Within r²SCAN, RaS₂ (C2/c, monoclinic) is found to have a unit cell dimension a of 9.540 Å, a lattice constant b of 4.897 Å, a length of lattice vector c of 9.385 Å, a crystallographic density Dx of 4.993 g/cm^3, an average nearest-neighbor distance of 2.499 Å and a lattice angle β of the conventional cell of 118.3 degrees.
Within GGA-PBEsol, Mg₂VO₃ (C2/m, monoclinic) is found to have a unit cell dimension a of 5.022 Å, a lattice constant b of 2.997 Å, a length of lattice vector c of 7.429 Å, a crystallographic density Dx of 4.382 g/cm^3, an average nearest-neighbor distance of 2.071 Å and a lattice angle β of the conventional cell of 90.43 degrees.